HfNb₄N₅ (I4/m), C-for-N substitution (next to 2 Hf and 4 Nb), sublattice concentration 1/20
functional: DFT (PBEsol)
density of states within about 0.4 eV of the Fermi level: 0.320 states/eV per atom

Ca₂Mg₁₀AlIn₂Ga (C2)
functional: HSE06 hybrid DFT
remark: doubtful
density of states within about 0.4 eV of the Fermi level: 0.276 states/eV per atom